Computed values

β-Si<sub>3</sub>N<sub>4</sub>, titanium incorporated on the silicon sublattice (Ti<sub>Si</sub>), charge -1, spin 1/2, about Cs symmetry, nucleus: Si with 4 N at 1.67 to 1.76 Å, 2.97 Å from the atom with the most spin by HSE06 -> spin density integrated over the atom's Voronoi cell 0.006 electrons, s contribution to the site's PAW-sphere spin magnetisation 0.003 electrons, PAW-sphere p spin population of the atom 0.002 electrons, integrated d spin density inside the atomic PAW sphere 0.001 electrons
Si, substitutional zinc (Zn<sub>Si</sub>), charge 0, spin 1, about C3v symmetry, nucleus: Si with 1 Zn at 2.34 Å and 3 Si at 2.34 Å, 2.34 Å from the atom with the most spin by HSE06 (remark: the ground state is unsure; sensitive to the k-mesh) -> spin density integrated over the atom's Voronoi cell 0.010 electrons, s contribution to the site's PAW-sphere spin magnetisation -0.002 electrons, PAW-sphere p spin population of the atom 0.001 electrons, integrated d spin density inside the atomic PAW sphere 0.004 electrons